First-principles data

A neutral titanium vacancy (site 2 of 3) in Ti6Rb2O13 (space group C2/m, no. 12) (42-atom cell, from the pure elements) was studied in LDA (remark: doubtful: it includes the strain energy of another functional's geometry), where its formation energy equals 15.6 eV.
Within HSE, an indium dopant on a calcium site in AlCaLiN2 (space group P2_1/c, no. 14) (1 in 8) is found to have a lattice constant a of 5.776 Å, a lattice constant b of 6.832 Å, a lattice constant c of 5.792 Å, a mean distance from the doped site to its 12 nearest neighbours of 2.773 Å and a change in volume per atom of 0.781 %.
The (010) surface plane of SiGe (space group Pnnm, no. 58) (11.8 Å film, hydrogen-capped) was studied in GGA-PBEsol, where its surface energy relative to the bulk and H2 molecules equals 0.255 J/m².
A fluorine dopant on an oxygen site in NbO (space group Pm-3m, no. 221) (1 in 12) was studied in r²SCAN, where its lattice constant a equals 4.232 Å, its mean distance from the doped site to its 4 nearest neighbours equals 2.219 Å and its change in volume per atom equals 1.042 %.
A neutral sulfur vacancy (next to 3 Hf) in a sheet of TiHf2S4Se2 (27-atom cell) was studied in GGA-PBEsol (remark: doubtful: the moment doesn't fit the electron count, so bands are partly filled on this k-mesh), where its net spin moment of the cell equals 0.999 μB and its largest spin moment on one atom equals 0.168 μB.
Within r²SCAN, Zr3Ti5Cd4Au4 (space group Pm) is found to have a density of 9.589 g/cm³, a mean distance to the nearest neighbour of 2.827 Å, a lattice constant a of 6.391 Å, a lattice constant b of 3.328 Å, a lattice constant c of 14.25 Å and a β of the conventional cell of 90.13 °.
A neutral P-on-In antisite in InGa2AlP4 (space group Pmm2) (32-atom cell) was studied in GGA-PBEsol, where its mean outward shift of the defect site's first shell of neighbours equals -0.107 Å and its largest shift of a host atom equals 0.149 Å.
wurtzite ZnO (space group P6_3mc, no. 186) was studied in r²SCAN, where its computed widest gap near the Fermi level equals 1.225 eV and its computed gap between filled and empty levels equals 1.225 eV. As measured, it has a band gap of 3.37 eV (300 K).
Within r²SCAN, Cu7Au5 (space group C2/m, no. 12) is found to have a density of states within about 0.4 eV of the Fermi level of 0.273 states/eV per atom.
A neutral Zr vacancy (next to 3 Al, 12 Ni and 1 Zr) in Zr3Ni8Al (space group Cm) (36-atom cell) was studied in HSE, where its density of states within about 0.4 eV of the Fermi level equals 0.513 states/eV per atom.
Co2Ni2IrAl5 (space group C2/m) was studied in MACE-MPA-0 (machine-learned potential), where its transverse speed of sound in a polycrystal equals 3.320 km/s and its elastic Debye temperature equals 478.8 K.
The (100) surface plane of PdNbTa (space group P4/nmm, no. 129) (8.2 Å film) was studied in HSE, where its computed band gap equals 0.0 eV.
Within r²SCAN+SOC, IrCa2B (space group R3m, no. 160) is found to have a density of states within about 0.4 eV of the Fermi level of 0.580 states/eV per atom.
An oxygen dopant on a nitrogen site (site 3 of 3) in Mo4WN5 (space group P-6m2, no. 187) (1 in 20) was studied in PBEsol+U, where its density of states within about 0.4 eV of the Fermi level equals 0.530 states/eV per atom.
A thin film exposing the (110) face of Y5Te (about 13 Å thick) was studied in r²SCAN, where its density of states within about 0.2 eV of the Fermi level equals 1.294 states/eV per atom.
Within SevenNet-0 (machine-learned potential), a neutral magnesium-on-gallium antisite in GaAuMg2Sr (space group I4mm, no. 107) (25-atom cell, from the pure elements) is found to have a formation energy of 0.9 eV.